Compound	Space group	Case	Method	Remark	Result
Y4AlGa3O12	P-1	-	MACE-MPA-0+D3(BJ) (machine-learned potential)	-	transverse speed of sound in a polycrystal 3.958 km/s; elastic Debye temperature 591.8 K
HfPdIn	P31m	Hg dopant on an In site (HgIn), 1 out of 9	HSE03	-	density of states within about 0.4 eV of the Fermi level 0.360 states/eV per atom
Ba8Rh3Ag	R-3m	neutral Ag antisite on the Rh site (AgRh), relative to the pure elements, supercell of 24 atoms	HSE06	doubtful: it includes the strain energy of another functional's geometry	formation energy 0.3 eV
SrYCr2O8	I-4m2	neutral Cr-site vacancy (VCr) (site 1 of 2), 36-atom supercell	HSE06	-	density of states within about 0.4 eV of the Fermi level 0.012 states/eV per atom; net spin moment of the cell 3 μB; largest spin moment on one atom 0.835 μB